Ru4CoIr7 in C2 | DFT (PBEsol) | density of states within about 0.4 eV of the Fermi level: 0.972 states/eV per atom
Pd5Ni4 in Immm, spin polarization neglected | DFT (PBEsol) | density of states within about 0.4 eV of the Fermi level: 2.132 states/eV per atom | energy relative to the ferromagnetic start: 76.82 meV per Ni atom
Ta3ReS6Se2 in Imm2 | mTASK | density of states within about 0.4 eV of the Fermi level: 0.308 states/eV per atom
Cu6Hf2TiAs6 in P-31m | DFT (PBEsol) | density of states within about 0.4 eV of the Fermi level: 0.293 states/eV per atom
La6Co2Pd in P-31m, P-31m atomic arrangement with 67% mixed pairs | HSE06 hybrid DFT | density of states within about 0.4 eV of the Fermi level: 0.825 states/eV per atom
anticotunnite dimagnesium germanide, -1.6% (001) biaxial strain | AM05 | density of states within about 0.4 eV of the Fermi level: 0.229 states/eV per atom
Ru2Ag2Co in R3m, parallel spins | r2SCAN meta-GGA | density of states within about 0.4 eV of the Fermi level: 0.772 states/eV per atom | spin polarisation near the Fermi level: -15.26 % | largest spin moment on one atom: 2.002 μB
Sr3V2Se7 in I4/mmm, at 4.5 GPa | DFT (PBEsol) | density of states within about 0.4 eV of the Fermi level: 0.595 states/eV per atom | spin polarisation near the Fermi level: 65.66 % | largest spin moment on one atom: 1.124 μB
CoPt4 in I4/mmm, spin polarization neglected | r2SCAN meta-GGA | density of states within about 0.4 eV of the Fermi level: 1.535 states/eV per atom
LiCa5Hg5Sn in Imm2, on the lattice of LiCa5Zn5Sn | DFT (PBEsol) | density of states within about 0.4 eV of the Fermi level: 0.470 states/eV per atom
V6MnCo in Cmmm | r2SCAN meta-GGA | density of states within about 0.4 eV of the Fermi level: 0.851 states/eV per atom
Ta5Ga6 in Cmmm, pressurized to 5 GPa | r2SCAN meta-GGA | density of states within about 0.4 eV of the Fermi level: 0.399 states/eV per atom
MnIr3 in I4/mmm, parallel spins | DFT-LDA | density of states within about 0.4 eV of the Fermi level: 1.022 states/eV per atom | spin polarisation near the Fermi level: 5.49 % | largest spin moment on one atom: 1.635 μB
Cu4Ag3In3Sn2 in R3m | HSE06 hybrid DFT | density of states within about 0.4 eV of the Fermi level: 0.284 states/eV per atom
Ca2Cu2AsSb in P-6m2 | DFT (PBEsol) | density of states within about 0.4 eV of the Fermi level: 0.224 states/eV per atom
CuClI in P1, P1 atomic arrangement with 50% mixed pairs | LDA+U | density of states within about 0.4 eV of the Fermi level: 0.459 states/eV per atom
ZrTi4Se10 in P-3m1, pressurized to 4 GPa | OFR2 | density of states within about 0.4 eV of the Fermi level: 0.328 states/eV per atom
Cd2GeSe4 in Aem2 | PBEsol+D3(BJ) | density of states within about 0.4 eV of the Fermi level: 0.104 states/eV per atom
Hf3CN2 in C2/m | WC | density of states within about 0.4 eV of the Fermi level: 0.264 states/eV per atom
Fe2Pt3Al in Cmmm, ferromagnetic order | DFT (PBEsol) | density of states within about 0.4 eV of the Fermi level: 0.709 states/eV per atom | spin polarisation near the Fermi level: -53.30 % | largest spin moment on one atom: 2.913 μB
TaCu6Al5 in Cmmm, +0.8% (001) biaxial strain | optB86b-vdW | density of states within about 0.4 eV of the Fermi level: 0.402 states/eV per atom
PuCo3 in R-3m, +0.5% (0001) biaxial strain | DFT-LDA (remark: doubtful) | density of states within about 0.4 eV of the Fermi level: 2.084 states/eV per atom | spin polarisation near the Fermi level: 67.78 % | largest spin moment on one atom: 4.459 μB
Ba4Sn2As5 in P2/m | AM05 | density of states within about 0.4 eV of the Fermi level: 0.504 states/eV per atom
Mn5Ni in P6_3/mmc | r2SCAN meta-GGA (remark: doubtful) | density of states within about 0.4 eV of the Fermi level: 0.980 states/eV per atom | spin polarisation near the Fermi level: 9.52 % | largest spin moment on one atom: 3.511 μB
MnPtTe in R3m, uniaxial ε_[1-100] = -1.5%, ε⊥ = 0 | DFT (PBEsol) | density of states within about 0.4 eV of the Fermi level: 0.322 states/eV per atom | largest spin moment on one atom: 4.020 μB | energy relative to the unstrained cell: 2.024 meV/atom | uniaxial stress, positive in tension: -2.106 GPa
TiNbRh2Cu in Ama2 | HISS | density of states within about 0.4 eV of the Fermi level: 0.501 states/eV per atom
Ti3Rh6MnFe2 in C2/m | r2SCAN meta-GGA (remark: not the ground state) | density of states within about 0.4 eV of the Fermi level: 0.570 states/eV per atom | spin polarisation near the Fermi level: -58.04 % | largest spin moment on one atom: 3.988 μB
Fe3Se3S in R-3m | DFT (PBEsol) (remark: doubtful) | density of states within about 0.4 eV of the Fermi level: 1.039 states/eV per atom | spin polarisation near the Fermi level: -2.01 % | shear modulus (Hill average): 23.11 GPa | Young's modulus (Hill average): 63.37 GPa | elastic constant C11: 119.1 GPa | elastic constant C12: 44.25 GPa
Zr2NbPtS8 in Imm2 | optPBE-vdW | density of states within about 0.4 eV of the Fermi level: 0.420 states/eV per atom
ZnAuAg3 in P1 | HSE06 hybrid DFT | density of states within about 0.4 eV of the Fermi level: 0.222 states/eV per atom
Si3C2Sn in P3m1, +1.5% (0001) biaxial strain | r2SCAN meta-GGA | density of states within about 0.4 eV of the Fermi level: 0.096 states/eV per atom | energy relative to the unstrained cell: 6.227 meV/atom | mean in-plane stress, positive in tension: 4.188 GPa
HfTa2C in Amm2 | DFT (PBEsol) | density of states within about 0.4 eV of the Fermi level: 0.447 states/eV per atom | energy relative to the Cmmm order with 67% unlike pairs: 138.0 meV/atom